Simulation summary

arsenopyrite-type RuSbTe (space group P21/c), interstitial H, in the growth that favours it most / r2SCAN with HSE06 band edges (remark: further charges may be stable) / E_form at the VBM (q = +1) 0.70 eV
Hf3TiO8 (space group P-1, no. 2), interstitial oxygen / r2SCAN with HSE06 band edges / E(1+/2+) - E_VBM 0.66 eV / E_CBM - E(1+/2+) 3.92 eV / E(0/1+) - E_VBM 1.13 eV / donor ionization energy (0/1+) 3.46 eV / E(2−/0) - E_VBM 2.21 eV / E_CBM - E(2−/0) 2.38 eV
(110)-oriented LiBa3Ru2O9 surface (space group Cmcm, no. 63), terminated by Li1.5Ba (out of Li2Ba2) over O / r²SCAN / workfunction 3.6 eV
rhombohedral YOF (space group R-3m), interstitial Ru / HSE / E(3+/4+) - E_VBM 0.15 eV / E_CBM - E(3+/4+) 6.49 eV / E(2+/3+) - E_VBM 1.95 eV / E_CBM - E(2+/3+) 4.69 eV / E(1+/2+) - E_VBM 3.99 eV / E_CBM - E(1+/2+) 2.65 eV